DFT results

ZnSiAsP (I212121) was studied in r2SCANh, where its mean atomic volume equals 20.1 Å³/atom.
Within r²SCAN, LuSiB (P-6m2, no. 187) is found to have a mean atomic volume of 14.0 Å³/atom.
Within r2SCAN+rVV10, chalcopyrite CuGaTe2 (I-42d) (remark: no self-trapped carrier was found) is found to have a self-trapping energy for holes of 0.00 eV.
Within r²SCAN, Ti5Al3 (I4/mcm, no. 140) is found to have a largest local moment of 0.77 μ_B, a J_s of 0.00 T, a magnitude of the spin polarization at the Fermi level of 0.00 % and an energy by which FM order is favored over the best competing order of -11.7 meV per magnetic atom.
Ba2Ta2O7 (Cmcm, no. 63) (temperature: 1500, phases: crystal) was studied in r²SCAN, where its AIMD crystal volume at 1500 K equals 15.86 Å³/atom.
Ba2Ti5O9 (Pmm2, no. 25) was studied in r2SCAN+U, where its magnetic moment per atom equals 0.00 μ_B/atom.
Within r²SCAN, the (1 1 0) surface plane of CaPd5Ge2 (I4/mmm, no. 139) is found to have a workfunction of 4.23 eV.
Cs16Ag8YSc7Br48 (Fm-3m, no. 225) was studied in HSEsol, where its ρ_calc equals 4.60 g/cm³ and its energy above the convex hull of competing phases equals 4 meV/atom.
Within r²SCAN, UIrAl (P-62m) is found to have a ρ_calc of 13.33 g/cm³, an energy above the convex hull of competing phases of -76 meV/atom, an energy of cohesion of 6.20 eV/atom and a DOS at the Fermi level of 0.76 per eV per atom.
Within r²SCAN, Vac_Te^{0} in stannite Cu2CdSiTe4 (under tellurium-rich conditions) is found to have a formation energy of 2.31 eV.
Within r2SCAN+rVV10, the (1 1 1) surface plane of ZrZnAl2 (P4/mmm, no. 123) is found to have a workfunction of 4.50 eV.
rock-salt zirconium(III) nitride (Fm-3m, no. 225) (compare: structure) was studied in BEEF-vdW against the same structure relaxed again, where its BEEF-vdW excess energy over the more stable structure reported for the trial equals 8 meV/atom.